Simulation summary

According to HSE06, a (001) thin film of indium monoselenide (~9 Å thick, outermost In replaced by Al) has a WF of 4.45 eV.

According to PBEsol, the (11-20) surface of Ti<sub>2</sub>NbC<sub>3</sub> in P-3m1 (9.2 Å thick) has a WF of 3.93 eV.